{"compound": "a-Al₂O₃/a-InGa₃Zn₂O₈ interface with a nearby oxygen vacancy", "system": "layer: amorphous Al₂O₃, distance from interface 1: 1.2 Å, bonded atoms: 2 Al + 1 Ga", "method": "TASK", "remark": "one site in one model; shallow levels aren't counted; a nearby site is lower; a lower state of another sort isn't counted; includes a wider rearrangement of the stack; a lower structure may be missing", "thermodynamically stable charge state with E_F at the valence band maximum of amorphous InGa₃Zn₂O₈ [e]": 2, "equilibrium defect charge in the n-type limit, E_F = E_C of amorphous InGa₃Zn₂O₈ [e]": 0.00}
{"compound": "amorphous oxide of In and Ga in the atomic ratio 1:1", "system": "Ga atom (bonded to 4 O; 3.05 Å from the defect) at an O vacancy (charge 0; the missing O was bonded to 1 In and 2 Ga; nearest metals Ga at 1.6 Å, In at 1.6 Å, Ga at 2.7 Å, Ga at 3.0 Å and In at 3.2 Å)", "method": "DFT (r2SCAN)", "remark": "such values missed their lab check; a learned potential made the glass", "quadrupole interaction constant C_Q of the ⁷¹Ga nucleus [MHz]": 10.0, "η_Q": 0.47}
{"compound": "individual Ag atom on the (111) surface of Pt", "system": "non-reacted adsorption configuration", "method": "DFT (PBEsol)", "remark": "the same calculation in r2SCAN+rVV10 missed its lab check", "energy required to remove the adatom from the surface to vacuum as a free atom [eV]": 2.89}
{"compound": "low-cristobalite SiO₂ (101) facet carrying trimethylsilyloxy groups at 2.4/nm² and OH at 2.4/nm²", "system": "C atom (in C3H9Si; bonded to 3 H and Si; one of 3 alike) of the adsorbed product of the step O-H* + SiMe3(NMe2) → O-SiMe3* + HNMe2, adsorbate coverage of 0.61 per nm²", "method": "r2SCAN on r2SCAN+rVV10 geometries", "remark": "one of several forms of this termination; the product may have lower forms", "initial-state Bader charge of C (no core hole) [e]": -0.79, "C Bader charge (core-hole state, incl. hole charge) [e]": -1.43, "extra electrons in the adsorbate's Bader volumes with the core hole relative to the ground state (overestimate of charge transfer)": 0.10, "initial-state ΔBE(C 1s) range across like atoms (max − min) [eV]": 0.21}
{"compound": "non-crystalline In–Ga–Zn oxide with [In]:[Ga]:[Zn] = 2:2:1", "system": "O atom (bonded to 2 In and 1 Ga; 3.16 Å from the defect) at interstitial H (charge -1; as a hydroxyl; nearest metals Ga at 2.5 Å, In at 2.7 Å, Ga at 3.2 Å, In at 3.2 Å and Ga at 3.5 Å)", "method": "HSE06 on r2SCAN geometries", "remark": "such values missed their lab check; a learned potential made the glass; it may ionize in a larger cell; metals trap two of the electrons, and in HSE06 such forms are almost never as stable as charge +1; includes a lasting rearrangement of the glass", "¹⁷O QCC (C_Q) [MHz]": 5.30}
{"compound": "non-crystalline In–Ga–Zn oxide with [In]:[Ga]:[Zn] = 1:1:2", "system": "In atom (bonded to 5 O; 3.27 Å from the defect) at interstitial H (charge -1; as H on metal; nearest metals Zn at 1.5 Å, In at 2.0 Å, In at 3.3 Å, Zn at 3.6 Å and In at 3.7 Å)", "method": "HSE06 on r2SCAN geometries", "remark": "such values missed their lab check, which had only other elements; a learned potential made the glass; usually not the lowest form at this charge; includes a lasting rearrangement of the glass; the sign means little, as η is near 1", "¹¹⁵In quadrupole coupling C_Q (eQV_zz/h) [MHz]": 130}
{"compound": "antipolar orthorhombic Pbca Hf₀.₅Zr₀.₅O₂ with a barium cation fraction of 3.12% and a compensating oxygen-vacancy concentration of 1.56% of O sites", "system": "cell and ions relaxed to zero stress, single Zr₁₆Hf₁₅BaO₆₃ SQS cell", "method": "DFT (LDA)", "remark": "not checked against measurements", "energy relative to the polar o-phase (Pca2_1) [meV per formula unit]": -15.4}
{"compound": "reaction dmap* → CH3CHCH2N(CH3)CH3* + O* on Ni/Si-terminated NiSi(111)", "system": "dmap: 1-dimethylamino-2-propoxide", "method": "rev-vdW-DF2", "remark": "not checked against measurements", "ΔE of reaction with adsorbates at infinite separation [eV]": -1.20}
{"compound": "non-crystalline In–Ga–Zn oxide with [In]:[Ga]:[Zn] = 2:1:1", "system": "O atom (bonded to 3 In and 1 Zn; 3.78 Å from the defect) at interstitial H (charge +1; as a hydroxyl; nearest metals Ga at 2.4 Å, In at 2.5 Å, Zn at 2.6 Å, In at 2.6 Å and Zn at 3.0 Å)", "method": "DFT (r2SCAN)", "remark": "such values missed their lab check; a learned potential made the glass", "¹⁷O QCC (C_Q) [MHz]": 2.27, "η_Q": 0.77}
{"compound": "BN (boron nitride)", "space_group": "F4̄3m", "system": "C–C defect pair (C_B–C_B), charge +1, Cs symmetry, atom: the defect's C with the shorter distance to its nearest N, with 4 N as neighbours", "method": "DFT (r2SCAN)", "on-site force constant along the stiffest axis (all other atoms fixed) [eV/Å²]": 44.1, "second-largest eigenvalue of the single-atom Hessian (all other atoms frozen) [eV/Å²]": 37.5, "on-site force constant along the softest direction (all other atoms fixed) [eV/Å²]": 35.3}
{"compound": "layered hexagonal GaN doped with 16.7 cat% Gd, held flat", "system": "ε_xx = ε_yy = +2% referred to the wurtzite phase's (0001) plane, one SQS realization, Ga₄₀Gd₈N₄₈", "method": "r2SCAN+rVV10", "remark": "not checked against measurements", "total energy difference with respect to the wurtzite-phase film [meV per formula unit]": 376.3}
{"compound": "amorphous-phase In₂O₃", "system": "O atom (bonded to 4 In at 2.08 to 2.54 Å), pristine, quenched model 3", "method": "DFT (r2SCAN)", "remark": "such values missed their lab check; a learned potential made the glass", "¹⁷O QCC (C_Q) [MHz]": 3.26, "η_Q": 0.27}
{"compound": "amorphous In-Zn oxide (In:Zn = 2:1)", "system": "O atom (bonded to 3 In and 1 Zn at 1.98 to 2.34 Å), defect-free, quenched sample 2", "method": "LAK on r2SCAN geometries", "remark": "such values missed their lab check; a learned potential made the glass", "¹⁷O QCC (C_Q) [MHz]": -1.68}
{"compound": "Cl substituting for Al at the coincidence interface of Al-terminated θ-CuAl2(001) with O-terminated α-quartz SiO2(0001)", "system": "one impurity atom per 1.08 nm², near-coincidence match of 3:5 surface cells, in-plane rotation 15°, misfit accommodated by straining SiO₂ 3.5% and -0.4%", "method": "RPBE", "remark": "not checked against measurements; an idealized interface, with no sites tried inside the SiO2; the partner has distorted; the solute relaxes over 1 Å off that site", "energy of the solute at its most stable segregation site minus that on a substitutional site in bulk CuAl₂ [eV]": -2.67}
{"compound": "wurtzite ZnO doped with 16.7% Mg on the cation sites", "system": "(0001) film, ε_xx = ε_yy = 0%, single SQS cell (Zn₄₀Mg₈O₄₈), single ferroelectric domain", "method": "DFT (PBEsol)", "remark": "the same calculation in r2SCAN+rVV10 missed its lab check", "piezoelectric strain coefficient d33,f of a clamped thin film, normal to the film plane [pm/V]": 6.38}
{"compound": "amorphous In-Ga-Zn oxide (In:Ga:Zn = 2:1:3)", "system": "Zn atom (bonded to 5 O; to 4 O without the defect; 3.00 Å from the defect) at interstitial H (charge -1; as a hydroxyl; nearest metals Zn at 2.3 Å, Zn at 2.4 Å, Zn at 2.5 Å, In at 2.5 Å and Zn at 2.7 Å)", "method": "DFT (r2SCAN)", "remark": "such values missed their lab check; a learned potential made the glass; it may ionize in a larger cell; metals trap two of the electrons, and in HSE06 such forms are almost never as stable as charge +1; includes a lasting rearrangement of the glass; the sign means little, as η is near 1", "C_Q(⁶⁷Zn) [MHz]": 14.3, "η_Q": 0.92}